First-principles data

bare NiAl(110), surface Ni atom (bonded to 6 Al and 3 Ni, and to W of the adsorbate; 0.2 Å below the adsorbate-free surface's top heavy atom) beside intact adsorbed WCl6, coverage 1.08 per nm²; r²SCAN+rVV10 (remark: partly dissociated, with a bond stretched by over 18%; may be in another magnetic state; at best metastable, as a reacted form is lower); shortest Ni-Al bond distance 2.35 Å; longest Ni–Al bond 2.56 Å; min. Ni-Ni bond distance 2.75 Å; largest bonded Ni–Ni distance 2.78 Å; nickel–tungsten bond distance to the adsorbate 2.46 Å